Computed values

r2SCAN+rVV10 with HSE06 band edges predicts that P63/mmc BN(0001) on Fd-3m Ag2MoO4(111), fit 2 has a valence-band edge of BN above that of Ag2MoO4 of -0.738 eV and a conduction-band edge of BN above that of Ag2MoO4 of 1.28 eV.
r2SCAN+rVV10 with HSE06 band edges gives Ga2O3(01-12) [R-3c] on top of Mg2SiO4(010) [Pnma] a valence-band edge of Ga2O3 above that of Mg2SiO4 of -0.375 eV and a conduction-band edge of Ga2O3 above that of Mg2SiO4 of -2.52 eV.
r2SCAN+rVV10 with HSE06 band edges predicts that Fm-3m MgO(100) on F-43m ScPtSb(110), fit 3 has a valence-band edge of MgO above that of ScPtSb of -3.74 eV and a conduction-band edge of MgO above that of ScPtSb of 2.17 eV.
r2SCAN+rVV10 with HSE06 band edges predicts that RuGa2(010) [Fddd] on top of BaBr2(001) [Pnma] has a valence-band edge of RuGa2 above that of BaBr2 of 3.11 eV and a conduction-band edge of RuGa2 above that of BaBr2 of -1.49 eV.
r2SCAN+rVV10 with HSE06 band edges predicts that As2Te3(001) [C2/m] on top of Ba4Sb2O(101) [I4/mmm] has a valence-band edge of As2Te3 above that of Ba4Sb2O of -0.200 eV and a conduction-band edge of As2Te3 above that of Ba4Sb2O of -0.490 eV.
r2SCAN+rVV10 with HSE06 band edges predicts that Fm-3m Mg2Si(111) on Fd-3m Si(111) has a valence-band edge of Mg2Si above that of Si of 0.118 eV and a conduction-band edge of Mg2Si above that of Si of -0.460 eV. In experiments on Mg2Si on Si, the Schottky barrier for electrons is 0.52 eV (n-type, annealed contact).
r2SCAN+rVV10 with HSE06 band edges gives Ca4P2O(001) [I4/mmm] on top of CaF2(111) [Fm-3m] a valence-band edge of Ca4P2O above that of CaF2 of 5.84 eV and a conduction-band edge of Ca4P2O above that of CaF2 of -1.62 eV.
r2SCAN+rVV10 with HSE06 band edges predicts that Cmcm DyCl3(001) on P63mc ZnO(10-10) (remark: 4f levels left out) has a valence-band edge of DyCl3 above that of ZnO of -0.723 eV and a conduction-band edge of DyCl3 above that of ZnO of 1.54 eV.
r2SCAN+rVV10 with HSE06 band edges predicts that SnO(001) [P4/nmm] on top of CaWO4(001) [I41/a] has a valence-band edge of SnO above that of CaWO4 of 3.94 eV and a conduction-band edge of SnO above that of CaWO4 of -1.40 eV.
r2SCAN+rVV10 with HSE06 band edges predicts that KCl(100) [Fm-3m] on top of SnTe(100) [Fm-3m] has a valence-band edge of KCl above that of SnTe of -3.91 eV and a conduction-band edge of KCl above that of SnTe of 2.43 eV.
r2SCAN+rVV10 with HSE06 band edges predicts that GaSb(110) [F-43m] on top of ZnCr2O4(110) [Fd-3m] has a valence-band edge of GaSb above that of ZnCr2O4 of 2.20 eV and a conduction-band edge of GaSb above that of ZnCr2O4 of -1.44 eV.
r2SCAN+rVV10 with HSE06 band edges predicts that La2O2Se(0001) [P-3m1] on top of WS2(0001) [P63/mmc] has a valence-band edge of La2O2Se above that of WS2 of 0.490 eV and a conduction-band edge of La2O2Se above that of WS2 of 2.25 eV.